According to SevenNet-0 (machine-learned potential), NiO2 [Fm-3m] (remark: doubtful: it includes the strain energy of another functional's geometry) has a relative total energy (P-3m1 phase taken as zero) of 226.2 meV atom⁻¹.